With DFT (r2SCAN), we obtain for Nb8Ti8ScLa7Ba12O60 [P3m1, #156] a mass density of 6.12 g/cm³, an E_hull (compound itself excluded from the hull) of 54 meV per atom and an atomization energy per atom of 6.65 eV/atom.